Calculated properties

the Bethe-Salpeter equation (on r²SCAN's bands, from G0W0's gap) gives cristobalite-like boron phosphate (gap: G0W0) a computed first bright exciton energy (based on the G0W0 gap) of 10.80 eV.
the Bethe-Salpeter equation (on r²SCAN's bands, from G0W0's gap) gives Li2TiSiO5 [P4/nmm] (gap: G0W0) a computed first bright exciton energy (based on the G0W0 gap) of 5.57 eV.
the Bethe-Salpeter equation (on r²SCAN's bands, from G0W0's gap) gives K2NaAlH5 [#5] (gap: G0W0) a computed first bright exciton energy (based on the G0W0 gap) of 0.98 eV.